Compound; Space group; Case; Theory; Result; measured
magnesium silicon arsenide (MgSiAs2); Pna21; -; r2SCAN; "shear modulus 32 GPa; Young's modulus of elasticity 82 GPa"; -
Sc2Ti5Al13; P4/mmm; -; r2SCAN; "shear modulus 68 GPa; Young's modulus of elasticity 167 GPa"; -
TlHf9TaO21; P-1; -; r2SCAN; heat of formation -3.5 eV per atom; -
PtBe; P4/mmm; (1 0 0) surface plane; r2SCAN; workfunction 4.7 eV; -
germanium oxide (GeO2); Ia-3; -; r2SCAN; "ρ 4.38 g/cc; decomposition energy (negative if stable) 178 meV/atom; E_coh 4.83 eV per atom"; "GeO2 (phase not stated): cohesive energy 5.01 eV per atom (heats of formation); GeO2 (α): density 6.239 g/cm³"
BaIn2Se2; R-3m; -; r2SCAN+rVV10; heat of formation -1.2 eV per atom; -
BaCu4Ag; Cmmm; (1 3 1) surface plane; r2SCAN; γ_surf 0.8 J/m^2; -
ZnAl; P-6m2; -; r2SCAN; "shear modulus 17 GPa; Young's modulus of elasticity 47 GPa"; -